a-GaZnO (Ga:Zn = 2:1), Ga atom (bonded to 4 O; 3.52 Å from the defect) at an O vacancy holding one H (charge +1; as H on metal; the missing O was bonded to 2 Ga and 1 Zn; nearest metals Ga at 1.8 Å, Zn at 2.0 Å, Ga at 2.5 Å, Zn at 3.1 Å and Ga at 3.3 Å)
functional: DFT (r2SCAN)
remark: not checked against measurements; a learned potential made the glass; without the cell's charged background, about 0.2 eV higher per unit of positive charge; with the core hole its sign may differ
initial-state gallium 1s core-electron binding energy minus its mean value in the film without defects: -0.39 eV
change in the atom's initial-state Ga 1s binding energy on introducing the defect: 0.06 eV

amorphous Al2O3 film surface with an areal OH density of 7.2/nm², reaction O-[C3H9Si]* + Mo(NMe2)4 → O-Mo(NMe2)3* + [C3H9Si]NMe2 (Mo(NMe2)4 = tetrakis(dimethylamido)molybdenum) at a full inhibitor layer of (dimethylamino)trimethylsilane (bound by SiMe3(NMe2) + H* → SiC3H9* + C2H7N; 2.7 per nm²), less one molecule per cell,, 1.11 nm² cell, gas at 10 Pa
functional: transition-state theory on HSE06-D3(BJ)//r2SCAN+rVV10
remark: not checked against measurements; an unconfirmed saddle; one patch of a glass that a learned potential made; the separated products may be too high; the slab has a lower form; with estimated vibrations
log10 of the net turnover frequency in s⁻¹ at 150 °C, neglecting competing reactions: -22.5
log10 of the net turnover frequency in s⁻¹ at 250 °C, neglecting competing reactions: -19.0
log10 of the net turnover frequency in s⁻¹ at 350 °C, neglecting competing reactions: -16.7